Crystal & Space group & Case & Theory & Calculated band gap [eV] \\
\hline
Hf$_{3}$Si$_{2}$ & #127 & +1% biaxial strain in the (001) plane, other dimensions held & PBEsol & 0.0 \\